DFT results

With r2SCAN+U+rVV10, we obtain for Tl3Cr2Cl7 in I4/mmm, No. 139 a heat of formation of -1.26 eV per atom. With r2SCAN+rVV10, we obtain for Nb2PtS6 in C2/m, No. 12 a heat of formation of -0.98 eV per atom. With DFT-r2SCAN, we obtain for NdPdTl in P-62m, No. 189 a heat of formation of -0.72 eV per atom. With r2SCAN+rVV10, we obtain for Tl2NpI4Br2 in C2/m a heat of formation of -1.09 eV per atom. Calculations on Ac3Ga5SnO14 in P321, No. 150 with DFT-r2SCAN yield a heat of formation of -2.66 eV per atom. With DFT-r2SCAN, we obtain for CrFe2B4 in Immm, No. 71 a heat of formation of -0.29 eV per atom. Calculations on CoOs2F12 in P-1, No. 2 with r2SCAN+U+rVV10 yield a heat of formation of -2.06 eV per atom. With DFT-r2SCAN, we obtain for Nb3S in I-42m a heat of formation of -0.57 eV per atom.